DFT results

RPBE//rev-vdW-DF2 run on reaction Ru(dmbd)(CO)3* + O* → Ru(CH3C(CH)C(CH2)CH3)(CO)3* + OH* on Ru(10-15), dmbd: 2,3-dimethylbutadiene (remark: only an estimate, as no saddle converged) finished: activation barrier with respect to the separately adsorbed reactants = 1.96 eV
r²SCAN run on InGaZnO4 in a low-density amorphous state at 5.24 g/cm³, Ga atom (bonded to 4 O; 3.32 Å from the defect) at an O vacancy holding two H (charge 0; as two H on metals; the missing O was bonded to 2 In and 2 Zn; nearest metals Zn at 2.1 Å, In at 2.2 Å, Zn at 2.6 Å, In at 3.2 Å and Ga at 3.4 Å) (remark: such values missed their lab check; a learned potential made the glass; includes a lasting rearrangement of the glass) finished: quadrupole interaction constant C_Q of the ⁷¹Ga nucleus = 33.4 MHz, asymmetry parameter of the nuclear quadrupole interaction = 0.26
B2GP-PLYP-D3(BJ)//ωB97X-D3(BJ) run on dissociative electron capture by VO(OH)3 in the gas phase giving VO(OH)2 + OH⁻ (remark: not checked against measurements) finished: thermodynamic threshold energy at 0 K = 2.63 eV
rev-vdW-DF2 on r2SCAN+rVV10 geometries run on borosilicate glass with four B to 15 Si (modelled as Si30B8O72), reaction B-O + H2O → B-OH + H-O of one molecule with one B-O bond, at the bond with the lowest transition state found (remark: barely checked against measurements; the glass is a bond-switching model; probably about 0.2 eV too low, to judge by coupled cluster on molecules) finished: barrier to reaction from the molecule's energetically most favourable state beside the bond = 0.77 eV
HSE06 (relaxed in HSE06) run on self-trapped holes (a peroxide at charge +2) in amorphous In-Ga-Zn oxide (In:Ga:Zn = 1:1:4), on atoms within a few Å of an O site at the top of the valence band, originally bonded to Zn at 1.90 Å, Zn at 2.00 Å, Zn at 2.04 Å, Zn at 2.05 Å, Fermi level at the conduction band minimum, against the perfect film (remark: a learned potential made the glass; not checked against measurements, and a related check on crystals missed; one site in one model; includes a lasting rearrangement of the glass) finished: formation energy at charge +2 = 3.27 eV
PBE0-D3(BJ)//ωB97X-D3(BJ) run on the gas-phase dissociative ionization e⁻ + TaF3Cl2 → TaF2Cl2⁺ + F + 2 e⁻ (remark: not checked against measurements) finished: thermodynamic threshold energy at 0 K = 12.95 eV
PBE0-D3(BJ) run on gaseous IrI3 (remark: a ground state's spin is unsure) finished: r(Ir-I) between the central atom and the ligand = 2.482 Å, IAO charge on the central Ir = 0.36 e, Bader charge of the central Ir atom = 0.25 e
HSE06-D3(BJ)//r2SCAN+rVV10 run on (001)-oriented CuCl2 surface, reaction Cu* + N2H4(g) → Cu(N2H4)* at a top Cu atom (originally bonded to 4 Cl), surface unit cell of 1.67 nm² (remark: not checked against measurements; a lower magnetic state may exist; a state may be metastable; its electronic state is in doubt) finished: reaction energy of the ligand uptake step = -0.29 eV
PBE0-D3(BJ) run on gaseous [Ga(nPr)3]2 finished: dipole moment = 0.02 D, energy of the highest-lying occupied molecular orbital = -6.79 eV, calculated HOMO–LUMO gap = 6.46 eV, ZPE = 1473.2 kJ/mol, S⦵(298 K) = 842 J/(mol K), strongest infrared absorption peak, harmonic wavenumber = 3113 cm^-1
transition-state theory on rev-vdW-DF2//r2SCAN+rVV10 (no better than guessing on published processes) run on bare (100)-oriented TiN relative to amorphous Si3N4 with surface group densities of 4.3 nm⁻² for NH2 and 4.3 nm⁻² for NH, initial uptake of tricarbonyl(trimethylenemethane)ruthenium after the inhibitor benzenethiol (100 Pa; a full layer wherever it stays), at 10 Pa precursor (remark: this method missed its lab check on sticking probabilities; first steps on ideal surfaces, not a film's selectivity; one patch of a glass that a learned potential made; the limits are for a further step that takes 1 s or no time; the slab has a lower form; this approach missed its lab check on selectivity; uptake on TiN(100) is rough) finished: lower-bound estimate of the decadic logarithm of the uptake-rate ratio of TiN(100) to Si3N4 at 150 °C = -9.8, lower-bound estimate of the decadic logarithm of the uptake-rate ratio of TiN(100) to Si3N4 at 250 °C = -8.3, lower-bound estimate of the decadic logarithm of the uptake-rate ratio of TiN(100) to Si3N4 at 350 °C = -7.3, upper limit of log10 of the uptake rate on TiN(100) over that on Si3N4 at 150 °C = -0.7, upper limit of log10 of the uptake rate on TiN(100) over that on Si3N4 at 250 °C = 0.4, upper limit of log10 of the uptake rate on TiN(100) over that on Si3N4 at 350 °C = 0.0
r2SCAN + Landauer transport run on asymmetric 41.0° grain boundary (1 -11 7)/(3 -3 1) (Σ57) in fluorite NiSi2 (remark: this method missed its lab check on pure metals' clean boundaries) finished: areal resistance = 3.70 fΩ m², mean electron reflectivity seen from the (1 -11 7) grain = 66.6 %, mean electron reflectivity seen from the (3 -3 1) grain = 67.4 %, Landauer conductance per unit cross-sectional area = 0.1809 ×10¹⁵ S/m²
PBE0-D3(BJ)//ωB97X-D3(BJ) run on gaseous La(SiH3)3, name: tris(silyl)lanthanum (remark: not checked against measurements) finished: VIE = 7.87 eV, IE_ad (rearranged cation structure) = 5.70 eV, EA_vert = 1.48 eV, adiabatic electron affinity Eea = 1.68 eV, VDE of the anion = 1.73 eV
ωB97X-D3(BJ) run on gas-phase protolysis Rh(acac)(cod) + HCOOH → Rh(HCOO)(cod) + Hacac, Hacac: acetylacetone (enol), acac: acetylacetonate, cod: 1,5-cyclooctadiene finished: R_Rh–O (reacting bond in reactant 1) = 2.05 Å, MBO of the reacting Rh–O bond in reactant 1 = 0.70, Hirshfeld partial charge on the Rh atom of the first reactant = 0.34 e, reacting H-O bond distance in reactant 2 = 0.97 Å, Mayer bond order of the reacting H-O bond in the second reactant = 0.95
optB88-vdW//r2SCAN+rVV10 run on methyl-functionalized amorphous SiO2 (model of SiOCH) with 2.8 Si-CH3/nm² and 1.4 OH/nm², reaction APTES → C9H22NO3Si* + H* (by N-H scission, opening one of the surface's Si-O bonds; APTES = (3-aminopropyl)triethoxysilane), 1.45 nm² surface unit cell (remark: r2SCAN+rVV10 missed its lab check on barriers; one patch of a glass that a learned potential made; the slab may have a lower form) finished: Ea from the adsorbed state = 1.35 eV, ETS relative to the separated reactants = -0.31 eV
r²SCAN run on (11-24) twin grain boundary in WC-structured TaN (remark: not checked against measurements) finished: grain boundary energy = 2.735 J/m^2, ΔV/A = 0.30 Å
r2SCAN ΔSCF run on β-Ga2O3, H–F complex (H_i–F_O), charge 0, on the O site with 3 Ga at 1.84 to 1.94 Å, atom: F with 3 Ga at 1.94 to 2.14 Å and 1 O at 2.51 Å, part of the defect (remark: such values missed their lab check, which had only other elements) finished: F 1s XPS chemical shift vs. F on the O site (q = +1) = -0.84 eV, initial-state contribution to the F 1s core-level shift relative to substitutional F on the O site in charge state +1 = -0.80 eV, core-hole screening contribution to the F 1s binding-energy shift with respect to substitutional F_O with charge +1 = -0.04 eV
PBEsol run on wurtzite AlN, interstitial O atom (O_i), electrically neutral finished: 2nd shortest O-N interatomic distance around O = 2.36 Å, radial O–N force constant kr (2nd closest neighbouring N atom) = 4.2 eV/Å²
HSE06 run on bixbyite In2O3 [Ia-3], Sc on In's site, charge +1, spin 1/2, on the In site with 6 O at a mean 2.19 Å, about C1 symmetry, nucleus: In with 6 O at 2.14 to 2.35 Å, 2.35 Å from the atom with the most spin, mean of 2 alike (remark: the isotropic part lacks core polarization) finished: ¹¹⁵In hyperfine A-tensor eigenvalue with the smallest absolute value = -44.8 MHz, A(¹¹⁵In) principal value (second largest in magnitude) = -47.4 MHz, ¹¹⁵In HFC tensor principal value of greatest magnitude = -49.0 MHz
LAK on r2SCAN geometries run on In-Ga-Zn oxide (amorphous, 1:1:2 metal atomic ratio), O atom (neighbours Ga at 1.81 Å (which has 3 O), Zn at 1.95 Å (4 O), In at 2.03 Å (5 O); 2.79 Å from the defect) at an O vacancy (charge +1; the missing O was bonded to 2 Ga and 1 Zn; nearest metals Ga at 1.9 Å, Zn at 2.6 Å, Ga at 2.9 Å, Zn at 3.1 Å and Zn at 3.2 Å) (remark: not checked against measurements; a learned potential made the glass; this form is never the stable one in HSE06) finished: ¹⁷O a_iso = -51.2 MHz, ¹⁷O HFC tensor principal value of least magnitude = -39.9 MHz, ¹⁷O hyperfine principal value (intermediate in magnitude) = -40.4 MHz, principal ¹⁷O HFCC (largest in magnitude) = -73.3 MHz
r²SCAN run on B substituting for Si at the coincidence interface of C54 TiSi2(001) with Si-terminated 3C-SiC(111), substituting on the most open Si site, one solute atom per 0.59 nm², matched at 3:7 surface cells, rotated by 10.7°, SiC strained by 1.6% and 1%, with a the shortest axis and c the longest (remark: not checked against measurements; an idealized interface, with no sites tried inside the SiC; the solute relaxes over 1 Å off that site) finished: segregation energy relative to a substitutional site in bulk TiSi2 (negative = favorable segregation) = -1.10 eV
LAK on r2SCAN geometries run on In-Ga-Zn oxide (amorphous, 1:3:6 metal atomic ratio), Zn atom (bonded to 4 O; 2.06 Å from the defect) at an O vacancy (charge +2; the missing O was bonded to 1 Ga and 3 Zn; nearest metals Zn at 2.1 Å, Ga at 2.3 Å, Zn at 2.5 Å, Zn at 2.6 Å and Zn at 3.1 Å) (remark: such values missed their lab check; a learned potential made the glass; includes a lasting rearrangement of the glass) finished: ⁶⁷Zn quadrupole coupling C_Q (eQV_zz/h) = 30.2 MHz
HSE06-D3(BJ)//r2SCAN+rVV10 run on bare wurtzite ZnO(10-10), ligand transfer O* + Hacac → O-H* + acac*, which hands acac to a top Zn atom (originally bonded to 3 O), 1.34 nm² cell (remark: not checked against measurements) finished: initial-state adsorption energy E_ads (negative values indicate binding) = -1.43 eV, E(product) − E(separated reactants) = -2.00 eV, reaction energy (from the separated reactants to the product, in the surface's lowest form found) = -2.34 eV
HSE06 run on V_O with added F near the a-Al2O3/a-In3GaZn2O8 interface, z = 0.6 Å into amorphous In3GaZn2O8, with z = 0 at interface 2 (remark: one site in one model; a lower structure may be missing; not checked against measurements) finished: ΔE_pass relative to F2 molecules, EF at mid-gap of a-In3GaZn2O8 (negative = exothermic) = -3.98 eV, ΔE_pass for HF → passivated defect + 1/2 H2, EF at midgap of a-In3GaZn2O8 (negative = exothermic) = -1.07 eV
r2SCAN ΔSCF on HSE06 geometries run on SiO2-covered Si(001) (model #3), O atom (bonded to 2 Si at 1.62 to 1.64 Å with an angle of 132°; 5.3 Å from the defect's centre; 1.6 Å into the amorphous SiO2 from the interface) at a regular Si-Si bond with added F (charge 0; spin moment 1 μB; 0.5 Å into the Si from the interface) in a stack (remark: atoms' shifts narrowly missed their lab check; one small model of the interface; the mean of any spin-split line; the passivant doesn't stay bonded at the defect; the named bond stays whole, and another breaks) finished: change in the same atom's O 1s binding energy on introducing the defect = -0.09 eV